With LC-ωPBE-D3(BJ)/SMD//B3LYP-D4, we obtain for the aqueous In–As oxidation reaction between H2O2 and the In(OH)2(H2O)–AsH2 molecular cluster model of InAs (1 further explicit water, etchant at 1 mol/L, multistep oxidation) (remark: this method missed its lab check; the metal has fewer neighbors than in many solids, so may react far more easily than its film; the metal may hold too few waters; ωB97M-V's barriers on metals are below measured ones) an overall free-energy barrier ΔG‡ (25 °C, largest climb from the reactants or any earlier minimum) of 138.4 kJ mol⁻¹ and a base-10 logarithm of the per-bond Eyring rate in s⁻¹ at 25 °C and an etchant concentration of 1 mol L⁻¹ of -11.5.
Calculations on an O atom (bonded to 2 In and 2 Zn; 3.40 Å from the defect) at an O vacancy holding one H (charge -1; as H on metal; the missing O was bonded to 2 In, 1 Ga and 1 Zn; nearest metals Ga at 2.1 Å, In at 2.1 Å, Zn at 2.5 Å, In at 2.5 Å and In at 3.6 Å) in amorphous In-Ga-Zn oxide (In:Ga:Zn = 3:2:1) with HSE06 on r²SCAN geometries (remark: such values missed their lab check; a learned potential made the glass; metals trap two of the electrons, and in HSE06 such forms are almost never as stable as charge +1; includes a lasting rearrangement of the glass) yield a ¹⁷O quadrupole coupling constant (C_Q) of 2.06 MHz.
Calculations on the reaction Rh(EtCp)(chd)* + H* → Rh(chd)* + EtCpH* on Rh(111) precovered with 10.2 H per nm² (1.57 nm² cell, EtCpH: 1-ethylcyclopentadiene, chd: 1,3-cyclohexadiene) with harmonic transition-state theory on r²SCAN+rVV10//rev-vdW-DF2 (remark: the same calculation in rev-vdW-DF2 missed its lab check on clean surfaces' barriers; the path may rise further; only an estimate, as no saddle converged; the slab's lower magnetic state isn't used; may be too fast, as any rise to the separated fragments isn't counted) yield a log10 k_fwd (s⁻¹ per site, unit coverages) at 200 °C of 2.7, a log10 k_fwd (s⁻¹ per site, unit coverages) at 300 °C of 4.4 and a log10 k_fwd (s⁻¹ per site, unit coverages) at 400 °C of 5.6.
With HSE, we obtain for the oxygen-vacancy–nitrogen complex near the interface of SiO2-capped polar GaN (0.7 Å into the amorphous SiO2 from interface 1, the Ga face, (0001), of GaN against SiO2) (remark: one site in one model) a net magnetic moment (spin only) in charge state +1 of 0.00 μ_B, a shortest interatomic distance from the N atom to a bonded neighbor, N, charge state +1 of 1.643 Å and an IAO partial charge on N (charge state +1) of -0.65 e.
With PBE0-D3(BJ)//ωB97X-D3(BJ), we obtain for the gas-phase abstraction Rh(MeCp)(chd) + O → Rh(cyclo[C(CH2)CHCHCHCH])(chd) + OH (chd: 1,3-cyclohexadiene) (remark: the same calculation in ωB97M-V missed its lab check on transition metals' reaction enthalpies) a H(products) − H(reactants) at 298 K of -55.2 kJ mol⁻¹.
Calculations on Cd–Te bond cleavage in Cd(OH)(H2O)2-TeH (a cluster model of CdTe) by H3PO4 in aqueous solution (3 further explicit waters, etchant at 1 mol/L, a path on which the metal first binds the new group) with ωB97M-V/SMD//B3LYP-D4 (remark: this method missed its lab check; a structure keeps a stray imaginary mode; includes the metal's uptake of water; the metal may hold too few waters) yield an electronic energy of the entrance-channel complex relative to the separated-reactant asymptote of -142.1 kJ mol⁻¹, an electronic energy change from the separated reactants to the first transition state (forming the Cd-O bond) of -122.5 kJ mol⁻¹, an electronic energy ΔE of the intact-bond intermediate with a new non-aqua ligand on the metal, measured from the isolated reactants of -147.1 kJ mol⁻¹, an electronic energy of the second transition state relative to the separated reactants (Cd-O forms and Cd-Te breaks) of -78.6 kJ/mol and a product complex (PC) electronic energy relative to infinitely separated reactants of -82.2 kJ mol⁻¹.
With LDA, we obtain for a parallel bilayer of MgBr2 on HfSe2 in AbC AbC stacking (sites lettered from the bottom, anions in capitals, strained to a common lattice) (remark: not checked against measurements) a valence band maximum with respect to the top-surface vacuum level of -5.500 eV and a conduction band edge E_c relative to the vacuum level on the upper side of -5.104 eV.
Calculations on a surface Mo atom (bonded to 10 Mo, and to 2 C and Hf of the adsorbate; 0.3 Å above the adsorbate-free surface's top heavy atom) beside intact adsorbed HfCp(NMe2)3 on clean Mo(110) (coverage 0.89 per nm²) with r²SCAN+rVV10 (remark: partly dissociated, with a bond stretched by over 18%) yield a minimum Mo–Mo bond length of 2.73 Å, a longest Mo–Mo bond length of 3.30 Å, a smallest r(Mo–C) to the adsorbed species of 2.15 Å, a length of the longest molybdenum–carbon bond to the adsorbed species of 2.51 Å and a d(Mo–Hf_ads) of 3.23 Å.
With r²SCAN, we obtain for an In atom (bonded to 5 O; 3.77 Å from the defect) at an O vacancy holding one H (charge +1; as H on metal; the missing O was bonded to 1 In, 2 Ga and 1 Zn; nearest metals Ga at 1.8 Å, Zn at 1.8 Å, In at 2.2 Å, Ga at 2.9 Å and In at 3.7 Å) in amorphous In-Ga-Zn-O (In:Ga:Zn = 2:1:1) (remark: such values missed their lab check, which had only other elements; a learned potential made the glass) a quadrupole coupling constant C_Q of ¹¹⁵In of 225 MHz and a quadrupolar asymmetry parameter η_Q of 0.19.
With r²SCAN molecular dynamics, we obtain for the recoil ejection of O from the surface of bare a-Al2O3 (kick along the outward normal to the O atom, which has 3 O-Al bonds to the surface and lies 0.71 Å below the highest atom, 1.11 nm² cell at 0 K, one trajectory after a recoil of 12.44 eV) (remark: a learned potential made the glass) a perpendicular kinetic energy E_⊥ of O at 4.48 fs of 11.06 eV, a perpendicular kinetic energy E_⊥ of O at 9.44 fs of 8.01 eV, a perpendicular kinetic energy E_⊥ of O at 14.34 fs of 5.38 eV, a perpendicular kinetic energy E_⊥ of O at 21.62 fs of 3.24 eV, a perpendicular kinetic energy E_⊥ of O at 30.29 fs of 2.46 eV and a perpendicular kinetic energy E_⊥ of O at 40.03 fs of 1.88 eV.
With LAK on r²SCAN geometries, we obtain for Cd-doped AlAs (F-43m, 6.8×10²⁰ cm⁻³, 3.12% of Al sites substituted) (periodic array of neutral dopants, at the undoped r2SCAN lattice, no spin-orbit coupling) (remark: not checked against measurements) an rms hole–impurity matrix element times supercell volume at momentum transfer 0.55 Å⁻¹, 0.17 eV from the band edge of 110 eV Å³.
Calculations on a free-standing (101) slab of tetragonal (P42/nmc) Hf0.5Zr0.5O2 with 5 cation layers (indexed on a 3.6 × 3.6 × 5.2 Å cell, Hf and Zr in alternate planes, with 3 H2O taken up on each face per 45 Å² cell) with r²SCAN+rVV10 (remark: not checked against measurements; the bare film is only metastable; it may have no barrier to the lower form; sensitive to the arrangement of H; only metastable) yield a change in ionization potential relative to the bare film (from the bulk VBM, averaged over both surfaces) of -1.16 eV.
Calculations on gaseous SnMe2Br2 (name: dibromodimethyltin) with binary-encounter-Bethe (BEB) theory on Hartree-Fock orbitals with an ωB97M-V threshold (remark: this method missed its lab check) yield a peak total electron-impact ionisation cross-section of 17.2 Å².
With transition-state theory on RPBE//r²SCAN+rVV10, we obtain for the etch step (*N)2(*NH)SiF + HF(g) + H2O(g) → (*N)2SiF2···*NH2 + H2O(g) (HF adding across the Si-N back bond (to *NH), with H2O as the proton's relay) on β-phase Si3N4(0001) with mixed surface termination, 6.0 NH2 plus 6.0 NH per nm² (1.50 nm² cell) (remark: r2SCAN+rVV10 missed its lab check on barriers; a lower path may exist) a log10 of the kinetic constant in s⁻¹ for the adsorbed molecule passing over the barrier at 25 °C of -11.0, a log10 of the kinetic constant in s⁻¹ for the adsorbed molecule passing over the barrier at 250 °C of -1.0 and a log10 of the kinetic constant in s⁻¹ for the adsorbed molecule passing over the barrier at 600 °C of 4.4.
Calculations on gaseous LaCl2(NHMe) (name: dichloro(methylamido)lanthanum) with G0W0@ωB97X-D3(BJ)//ωB97X-D3(BJ) (remark: not checked against measurements) yield a BE of occupied level 7 (levels counted from the highest, degeneracies grouped) of 11.8 eV, a BE of occupied level 8 (levels counted from the highest, degeneracies grouped) of 14.3 eV, a BE of occupied level 9 (levels counted from the highest, degeneracies grouped) of 15.1 eV, a BE of occupied level 10 (levels counted from the highest, degeneracies grouped) of 16.0 eV, a BE of occupied level 11 (levels counted from the highest, degeneracies grouped) of 21.5 eV and a BE of occupied level 12 (levels counted from the highest, degeneracies grouped) of 22.9 eV.
With PBEsol on rescaled r²SCAN geometries, we obtain for a freestanding (110) thin film (t = 0.88 nm) of Al3Os2 in I4/mmm, #139 (4 atomic layers, 300 K, current along [1-1-1]) (remark: not checked against measurements) a width-normalized ballistic conductance of 6.36 G₀/nm, a Sharvin conductance per unit cross section G_Sh/A of 0.561 ×10¹⁵ S/m², a (G_bal/A)/(G_bal/A)_bulk of 1.81 and a conductivity relative to bulk at the same constant relaxation time of 1.34.
Calculations on Zr replacing Si adjacent to Zr replacing Si in low quartz (SiO2) (charge -1, spin 1/2, about C1 symmetry, nucleus: Zr with 4 O at 1.93 to 1.97 Å, part of the defect, 3.06 Å from the atom with the most spin) with HSE (remark: hardly checked against measurements for such a metal; a lower, rearranged state exists; much of the isotropic part may be the PAW potential's error; the isotropic part is numerically unsure by about 3 MHz; the orbital term is left out, and may be large; the isotropic part lacks core polarization) yield an a_iso(⁹¹Zr) of -85.8 MHz.
With HSE, we obtain for interstitial hydrogen in amorphous In2O3 (180-atom sample no. 2, Fermi level at the conduction band minimum, against ½H2) (remark: a learned potential made the glass; the activation energy is too high, to judge by measurements) a combined formation (lowest) and long-range migration energy, E_f + E_b, in the +1 charge state of -0.52 eV.
With HSE06 ΔSCF on r²SCAN+rVV10 geometries, we obtain for a surface Zn atom (bonded to 3 O, and to F of the adsorbate; level with the adsorbate-free surface's top heavy atom) beside the adsorbed product of the step WF6 → WF5* + F* on clean wz-ZnO(10-10) surface (coverage 0.75 per nm²) (remark: its lab check passed, but had no case like this; its calibration, in a metal, may not carry over; the product may have lower forms) a BE(Zn 2p3/2) relative to E_vac of the surface prior to adsorption (single-line experimental calibration) of 1026.46 eV.
With PBEsol on r²SCAN geometries, we obtain for Fe in solid solution in Pd2Si in P-62m, #189 (rich limits set by the pure elements or spontaneous vacancies, ignoring other compounds) (remark: the same calculation in r2SCAN missed its lab check; this route is in doubt) an activation energy for Pd-vacancy-mediated diffusion at equilibrium under Pd-rich conditions, referenced to the most stable site of 3.95 eV and an equilibrium E_a for Pd-vacancy-assisted diffusion from the ground-state site, Si-rich of 1.58 eV.
Calculations on the band of the bend of CH bonded to two C and Ru (the 6th highest in wavenumber of 6 such; 3 modes per cell) at the reacting site after the step RuCp2 → Ru(C5H5)* + C5H5* on clean Al(111) (1.1 nm² cell) with r²SCAN+rVV10 (remark: such values missed their lab check in r2SCAN+rVV10; the product may have lower forms) yield an intensity-weighted average harmonic wavenumber of 795 cm⁻¹ and a harmonic frequency of the deuterated isotopologue (D replacing H) of 602 cm⁻¹.
With optB88-vdW on rev-vdW-DF2 geometries, we obtain for an ordered monolayer of the carboxylic acid C12H24O3 (R-COOH → RCOO* + H*, R = 11-hydroxyundecyl, H* on a surface anion) on clean monoclinic ZrO2(-111) (4.51 molecules per nm², 2 per cell) (remark: not checked against measurements) a ΔE_rxn per molecule (vs uncoated surface + gas, negative if favourable) of -3.40 eV.
With HISS, we obtain for a substitutional C atom adjacent to a substitutional C atom in diamond-cubic Ge (net spin 0 μB at charge 0 and 1 μB at charge -1) (remark: a lower electronic state was found; the pair isn't bound at some charges; such values missed their lab check) a structural relaxation energy of the q = 0 state from the atomic positions of the q = -1 state of 0.71 eV.
With B2GP-PLYP-D3(BJ)//ωB97X-D3(BJ), we obtain for the gas-phase ion-pair formation e⁻ + GaMe3(py) → GaMe2(py)⁺ + CH3⁻ + e⁻ (py: pyridine) (remark: not checked against measurements) a minimum energy thermochemically required for the reaction at 0 K of 7.78 eV.
With optB86b-vdW on r²SCAN geometries, we obtain for Cr diffusion by exchange with a vacancy in WC in P-6m2, #187 (on W's site, paired with a vacancy of W, rich limits set by the pure elements or spontaneous vacancies, ignoring other compounds) (remark: the same calculation in r2SCAN missed its lab check; diffusion in real samples may be far faster) an E_a for diffusion, equilibrium c_v, W-rich of 10.30 eV and an E_a for diffusion, equilibrium c_v, C-rich of 9.81 eV.
With r²SCAN+rVV10, we obtain for antipolar orthorhombic (Pbca) ZrO2 co-doped with 3.12 cat.% Ge and 3.12 cat.% Ti (stress-free, one quasi-random Zr30GeTiO64 cell) a V per cation of 33.28 Å³.
With rev-vdW-DF2, we obtain for cyclo[CCHCHCHCH]_ads → cyclo[CCCHCHCH]_ads + H_ads at the iridium (100) surface (remark: this method missed its lab check) an activation barrier relative to the adsorbed reactant of 0.54 eV.
Calculations on gas-phase ligand exchange between RuOF4 and SiH2I2 to form RuOF3I and SiH2FI with CCSD(T)//ωB97X-D3(BJ) (remark: not checked against measurements) yield a H(products) − H(reactants) at 298 K of -145.4 kJ mol⁻¹.
With HSE06 on r²SCAN geometries, we obtain for a Zn atom (bonded to 4 O; 3.87 Å from the defect) at an O vacancy (charge 0; the missing O was bonded to 3 In and 1 Zn; nearest metals Zn at 1.8 Å, In at 1.8 Å, In at 2.5 Å, In at 2.7 Å and Zn at 3.8 Å) in amorphous oxide of In and Zn in the atomic ratio 2:1 (remark: such values missed their lab check; a learned potential made the glass) a ⁶⁷Zn quadrupole coupling constant (C_Q) of 24.4 MHz.
With r²SCAN+rVV10, we obtain for the ligand transfer F* + SiCl(CH3)3 → Cl* + SiF(CH3)3, which hands Cl to a top Hf atom (originally bonded to 5 F and 1 O) on am-HfO2 with 6.7 F per nm² of surface (1.19 nm² cell) (remark: one patch of a glass that a learned potential made; the surface is metastable, as it has a lower form) a new Cl–Hf bond length in the product of 2.35 Å.
Calculations on the second intermediate in the aqueous cleavage of the B-O bond of B(OH)2-OSi(OH)3 (a cluster model of borosilicate glass) by OH⁻ (6 further explicit waters, etchant at 1 mol/L, associative path; at this point: adduct) with B3LYP-D4/C-PCM yield a B–O distance to the leaving group of 1.489 Å.
Calculations on one Ar atom in SiOₓ glass (x = 1.5, simulated as Si44O66) (at one cell's bottleneck, in a ring of 8 Si and 7 O atoms, centred 2.11 Å from the nearest atom of the undisturbed glass, closest contact Ar to O 2.58 Å) with rev-vdW-DF2 on r²SCAN+rVV10 geometries (remark: not checked against measurements; the glass is a bond-switching model) yield a percolation barrier for permeation through the glass, measured from the free gas of 1.23 eV and an activation energy for diffusion, from the most stable site to the top of the easiest path through the glass of 1.42 eV.